DFT-HSE06 predicts that a copper interstitial in monoclinic HfO₂ (net magnetization 0 μB (q = +3), 1 μB (q = +2)) (remark: such values missed their lab check) has a full width at half maximum of the emission band at 0 K for electron capture at charge +3 of 0.59 eV.